DFT results

At the DFT-r2SCAN level, a Se_As center in luzonite Ga0.75Al0.25As (an ordered alloy) shows a Q_Bader(Se), q = +1 of -1.02 e.